Simulation summary

amorphous In-Ga-Zn-O (In:Ga:Zn = 1:3:2), O atom (bonded to 3 Ga; 2.78 Å from the defect) at an O vacancy holding one H (charge -1; as H on metal; the missing O was bonded to 3 Ga; nearest metals Ga at 1.6 Å, Ga at 1.8 Å, Ga at 2.1 Å, Ga at 3.4 Å and Ga at 3.6 Å) | HSE06 on r²SCAN geometries (remark: such values missed their lab check; a learned potential made the glass; metals trap two of the electrons, and in HSE06 such forms are almost never as stable as charge +1) | ¹⁷O quadrupole coupling constant (C_Q) 4.89 MHz
amorphous In-Ga-Zn-O (In:Ga:Zn = 5:1:3), Zn atom (neighbours O at 1.95, 1.96 and 1.97 Å; nearest metal Zn at 2.69 Å; 1.88 Å from the defect) with the most spin in its sphere at an O vacancy (charge +1; the missing O was bonded to 3 In and 1 Zn; nearest metals Zn at 1.9 Å, In at 2.1 Å, In at 2.2 Å, In at 2.8 Å and Zn at 3.0 Å) | r2SCAN (remark: not checked against measurements; a learned potential made the glass; it may ionize in a larger cell; the isotropic part lacks core polarization; this form is never the stable one in HSE06) | isotropic ⁶⁷Zn hyperfine coupling constant 246 MHz | smallest-magnitude principal value of the ⁶⁷Zn hyperfine tensor 237 MHz | intermediate-magnitude ⁶⁷Zn A-tensor principal component 240 MHz | ⁶⁷Zn HFC tensor principal value of greatest magnitude 262 MHz
one Li atom on free-standing pristine monolayer 1T-HfSe2, where it lands, in a periodic sheet of 48 atoms | HSE06+rVV10 on r²SCAN+rVV10 geometries (remark: the spin state depends on the k-mesh) | E_HOMO − E_vac (atom side) -4.68 eV | LUMO level, with the atom-side vacuum level as zero -4.45 eV
a stack of amorphous Al2O3 between W(110) electrodes with 6.2 more O per nm², interface 2 | r2SCAN (remark: one small model of the interface) | area-normalized count of W–O bonds linking electrode and oxide 27.3 per nm² | arithmetic mean of the W-O bond lengths linking the electrode to the oxide 2.18 Å
formation of MoCl* and NH* from Mo(NH)Cl* on the Mo/N-terminated (001) facet of β-phase Mo2N | harmonic transition-state theory on rev-vdW-DF2 (remark: this method missed its lab check on barriers) | log10 kf(200 °C) in s⁻¹ -0.6 | log10 kf(300 °C) in s⁻¹ 1.9 | log10 kf(400 °C) in s⁻¹ 3.6 | log10 of the reverse rate coefficient in s⁻¹ per surface site at 300 °C, for unit coverages of the reacting species 5.9
adsorbed CH4 on Si(111):H with every surface Si site bearing one H, coverage 0.87 per nm², intact | ωB97M-V//r²SCAN+rVV10 (remark: not checked against measurements) | adsorbate binding energy Eb (more negative = stronger binding) -0.11 eV
dissociation of adsorbed CpH into adsorbed Cp and H on the Si-terminated NbSi2(10-12) surface | rev-vdW-DF2 (remark: not checked against measurements) | ΔEr (each adsorbed species calculated separately) 0.03 eV
amorphous HfO2 with 6.7 OH/nm², reaction ethanedithiol → C2H5S2* + H* (by S-H scission; ethanedithiol = 1,2-ethanedithiol), 1.19 nm² cell | optB88-vdW//r²SCAN+rVV10 (remark: not checked against measurements; one patch of a glass that a learned potential made) | reaction energy with the products still adsorbed, referenced to the separated reactants -0.91 eV
hydroxylated (0001) surface of α-Al2O3 at a bridging OH coverage of 15.3 nm⁻², band of the O-H stretch of hydrogen-bonded OH bonded to two Al and Mo (the higher in wavenumber of 2 such; one mode per cell) at the reacting site after the step O-H* + MoOCl4 → O-MoOCl3* + HCl, 1.4 nm² cell | r²SCAN+rVV10 (remark: not checked against measurements; the product may have lower forms) | IIR per cell (E ⊥ surface) 3.5 km/mol
gaseous Pd(CO)⁻, doublet, anion of: carbonylpalladium | ωB97X-D3(BJ) | vibrational wavenumber in the harmonic approximation (mode 1 out of 4, lowest first) 165 cm-1 | vibrational wavenumber in the harmonic approximation (mode 2 out of 4, lowest first) 167 cm-1 | vibrational wavenumber in the harmonic approximation (mode 3 out of 4, lowest first) 490 cm-1 | vibrational wavenumber in the harmonic approximation (mode 4 out of 4, lowest first) 2032 cm-1
amorphous SiO2 with 4.1 OH per nm², N atom (in C9H24HfN3; bonded to 2 C and Hf; one of 2 alike) of the adsorbed product of the step O-H* + Hf(NEtMe)4 → O-Hf(NEtMe)3* + HNEtMe, coverage 0.69 per nm² | PBEsol ΔSCF on r²SCAN+rVV10 geometries (remark: its lab check passed, but had no case like this; one small patch, and a learned potential made the glass; the surface is metastable, as it has a lower form; the product may have lower forms) | N 1s XPS binding energy referred to the vacuum level of the surface before adsorption and calibrated to a single measured peak 403.45 eV
reaction CoCp(CO)* → Co(CO)* + (Cp)* on Al/Co-terminated CoAl(110) | r²SCAN+rVV10//rev-vdW-DF2 (remark: this method puts whole depositions too far uphill; the energy of spin polarization is rev-vdW-DF2's; the slab's lower magnetic state isn't used) | ΔEr (each adsorbed species calculated separately) 1.14 eV